DFT results

Within r2SCAN, a (11-23)-oriented surface of hexagonal LiGa2 (P6222, No. 180) is found to have a work function of 3.55 eV.
Within r2SCAN, a (11-26)-oriented surface of hexagonal ScMo2B4P (P-6m2, No. 187) is found to have a work function of 4.21 eV.
A (001)-oriented surface of tetragonal NdAg2Ge2 (I4/mmm, No. 139) was studied in r2SCAN, where its work function equals 3.83 eV.
Within r2SCAN, a (01-13)-oriented surface of trigonal Au2In3 (P-3m1, No. 164) is found to have a work function of 4.31 eV.
A (110)-oriented surface of cubic CaPd3O4 (Pm-3n, No. 223) was studied in r2SCAN, where its work function equals 4.29 eV.
A (001)-oriented surface of tetragonal Hf2TiTe2 (I4/mmm, No. 139) was studied in r2SCAN+D4, where its work function equals 3.91 eV.
Within r2SCAN, a (113)-oriented surface of tetragonal MgPt5Si (P4/mmm, No. 123) is found to have a work function of 5.11 eV.
A (010)-oriented surface of orthorhombic Sr7Sn3O2 (Cmmm, No. 65) was studied in r2SCAN, where its work function equals 3.13 eV.
Within r2SCAN, a (110)-oriented surface of tetragonal NdHf3S6 (I41/amd, No. 141) is found to have a work function of 3.52 eV.
A (10-11)-oriented surface of rhombohedral ScTi2B6 (R-3m, No. 166) was studied in r2SCAN, where its work function equals 3.39 eV.
The (102) surface of PbU2O2 (I4/mmm) was studied in r2SCAN, where its work function equals 3.28 eV.
The (10-11) surface of PdP (P63/mmc) was studied in r2SCAN, where its work function equals 5.20 eV.
Within r2SCAN+rVV10, a (210)-oriented surface of cubic InTe (Fm-3m, No. 225) is found to have a work function of 4.44 eV.
Within r2SCAN, a (031)-oriented surface of orthorhombic Pt3Al4Si4 (Ibam, No. 72) is found to have a work function of 4.80 eV.
A (311)-oriented surface of cubic NbV2 (Fd-3m, No. 227) was studied in r2SCAN+rVV10, where its work function equals 4.04 eV.
Within r2SCAN, a (10-10)-oriented surface of hexagonal MnBe3 (P63/mmc, No. 194) is found to have a work function of 4.71 eV.